DFT results

| crystal | symmetry | method | energy above this phase of the most stable alternative polymorph from a structure search [meV atom⁻¹] |
|---|---|---|---|
| Li3AgGe | P63/mmc | a search for other structures (r2SCAN+rVV10, from learned potentials' guesses) | -80 |